formula; space group; functional; shear modulus [GPa]; Young's modulus [GPa]
Y5SiTe4; I4/m; r²SCAN+rVV10; 36; 92